DFT results

single Si vacancy at the Si-terminated NiSi(011) surface (MnP type), ideal cut, lowest-energy termination | PBEsol + transition-state theory with r²SCAN vibrations (remark: the same calculation in r2SCAN missed its lab check on pure metals' adatoms; a lower path may exist) | log10 of the defect's own diffusion coefficient in cm²/s at 300 °C (across [100]): -12.0 | log10 of the surface mass-transport diffusivity δD in cm³/s at 100 °C (across [100], stoichiometric crystal): -36.2 | log10 of the surface mass-transport diffusivity δD in cm³/s at 300 °C (across [100], stoichiometric crystal): -26.9 | log10 of the surface mass-transport diffusivity δD in cm³/s at 400 °C (across [100], stoichiometric crystal): -24.4
Al3Ta (I4/mmm), Al on Ta's site paired with one Ta vacancy, D022 structure | PBEsol + transition-state theory with r²SCAN vibrations (remark: the same calculation in r2SCAN missed its lab check on diffusion in compounds) | log10 of the defect's own diffusion coefficient in cm²/s at 300 °C (in the basal plane): -38.9
the Cu adatom on Al/Cu-terminated C2/m CuAl(001), ideal cut, lowest-energy termination, cell with β = 125° | RPBE + transition-state theory with r²SCAN vibrations (remark: the same calculation in r2SCAN missed its lab check on pure metals' adatoms) | log10 of the defect's own diffusion coefficient in cm²/s at 300 °C (across [0-10]): -9.4 | log10 of the surface mass-transport diffusivity δD in cm³/s at 100 °C (across [0-10], stoichiometric crystal): -31.5 | log10 of the surface mass-transport diffusivity δD in cm³/s at 300 °C (across [0-10], stoichiometric crystal): -23.7 | log10 of the surface mass-transport diffusivity δD in cm³/s at 400 °C (across [0-10], stoichiometric crystal): -21.5
HfSi2 (Cmcm), Si on Hf's site paired with one Hf vacancy | RPBE + transition-state theory with r²SCAN vibrations (remark: the same calculation in r2SCAN missed its lab check on diffusion in compounds; a lower path may exist) | log10 of the defect's own diffusion coefficient in cm²/s at 300 °C (along a): -30.0